Formula, Space group, Theory, Result
MnTi3Sb2(PO4)6, P1, r2SCAN+U, field gradient Vzz (Mn) 5.27 ×10²¹ V/m²; field gradient's asymmetry (Mn) 0.03; quadrupole coupling size (Mn) 42.0 MHz; highest NQR line (Mn) 12.6 MHz
Ti₈MnGe₂, "Immm, no. 71", r²SCAN, elastic constant (C11) 234 GPa; elastic constant (C12) 74.3 GPa; elastic constant (C13) 80.9 GPa; elastic constant (C22) 206 GPa; elastic constant (C23) 75.7 GPa; elastic constant (C33) 208 GPa